BaZrO2Te (space group P4mm), (110) surface by r2SCAN => specific surface energy 0.29 J/m²